wet-etch step in which H3PO4 in water breaks the Al-N bond of the AlN cluster model Al(OH)2(H2O)-NH2, 3 further explicit waters, etchant at 1 mol/L, a path on which the metal first binds the new group | LC-ωPBE-D3(BJ)/SMD//B3LYP-D4 (remark: this method missed its lab check; the metal has fewer neighbors than in many solids, so may react far more easily than its film; the metal may hold too few waters; ωB97M-V's barriers on metals are below measured ones) | overall free-energy barrier ΔG‡ (25 °C, largest climb from the reactants or any earlier minimum) 44.7 kJ/mol | log10 of the Eyring rate constant per bond (s⁻¹) at 25 °C and 1 M etchant 5.0
the aqueous cleavage of the Si-N bond of SiF3-NHSi(NH2)3 (a cluster model of silicon nitride) by OH⁻, 3 further explicit waters, etchant at 1 mol/L, an alternative to the lowest path found, associative path | ωB97M-V/SMD//B3LYP-D4 (remark: this method missed its lab check; ωB97M-V's Si-N barriers are far below those from measured etch rates) | overall free-energy barrier ΔG‡ (25 °C, largest climb from the reactants or any earlier minimum) 66.7 kJ/mol